DFT results

crystal  system  theory  remark  result
carbon on the oxygen site with added hydrogen near the interface of a-Al2O3 on a-InGaZn4O7  6.6 Å into the amorphous InGaZn4O7 from interface 1  TASK  one site in one model; the passivant doesn't stay bonded at the defect; includes a wider rearrangement of the stack; an unsure charge correction; its depth differs with its charge; the same calculation in HSE06 missed its lab check  E(+7/+5) − EV, with EV of amorphous InGaZn4O7 1.06 eV
alpha-quartz silica  point defect Ag_Si, net spin 1 μB at charge -2 and 0 μB at charge -3, in a metastable form at charge -2  r2SCAN meta-GGA  an unsure charge correction  mass-weighted displacement ΔQ between charge states -2 and -3 11.70 amu^½ Å; maximum atomic displacement between charge states -2 and -3 0.92 Å
diamond (carbon)  point defect Mo_C, in its lowest form at each charge  r2SCAN meta-GGA  -  minimum principal component of the elastic dipole tensor, charge state -1, Fermi level at the valence band maximum (positive for expansion) 38.9 eV; median eigenvalue of Pij for q = -1 and EF = Ev (positive = lattice expansion) 38.9 eV; highest principal component of the elastic dipole tensor, P_max (charge state -1, Fermi level at the valence band maximum, positive for expansion of the host) 46.3 eV
In-for-Hf substitution in amorphous Hf41Si11N48  mean over sites  RPBE on r2SCAN geometries  not checked against measurements; a learned potential made the glass; other atoms move most in some hops; some hops end in hardly any well; some hops differ from the host atom's; sites were chosen for an easy hop of the host's atom  vacancy-assisted diffusion activation energy measured from the Hf self-diffusion value (difference of migration barriers, less the binding to the vacancy) -1.25 eV
hexagonal gallium nitride  V_Ga-Be_Ga complex, net spin 1 μB at charge +1 and 0 μB at charge 0, in a metastable form at charge 0  DD-r2SCAN  the same atoms are lower as another defect; such values missed their lab check  free-to-bound emission linewidth at 0 K (electron capture in charge state +1) 0.45 eV; spectral width of the emission at T = 0 K (h⁺ capture, initial q = 0) 0.44 eV
c-boron arsenide  H_i-Si_B complex, charge 0, C3v symmetry, local vibrational mode: the 4th highest of 4, mostly of atoms other than the defect's H, in a phonon gap  r2SCAN meta-GGA  -  fraction of the mode's kinetic energy on a Si atom 1.53 Å from the defect's H atom 0.72; mode kinetic energy fraction on the top contributor of 4 nearby As atoms 0.15; fraction of the mode's kinetic energy on a nearby As atom (2nd largest contribution among 4 such atoms) 0.03; mode kinetic energy fraction on the 3rd-largest contributor of 4 nearby As atoms 0.02; normalized kinetic energy distribution (KED) weight of the As atom contributing 4th most to the mode out of 4 nearby 0.02
Ge-substituted GaP (F-43m, P-site dopant fraction 6.25%, dopant concentration 1.5×10²¹ cm⁻³)  periodic array of neutral dopants, at the undoped r2SCAN lattice, no spin-orbit coupling  HSE06 on r2SCAN geometries  this method missed its lab check  optical effective mass m*_opt (undoped host, rigid bands, same hole concentration) 0.475 m_0; bare plasma energy for the same number of holes in the rigid bands of the undoped host 2.12 eV
gaseous SbH2(NiPr2)⁺  doublet, cation of: (diisopropylamido)dihydridoantimony  ωB97X-D3(BJ)  the ion is at best metastable  r(Sb-H) (center to ligand) 1.695 Å; d(Sb–N) 2.118 Å; H–Sb–H valence angle 93 degrees; hydrogen–antimony–nitrogen angle 92 degrees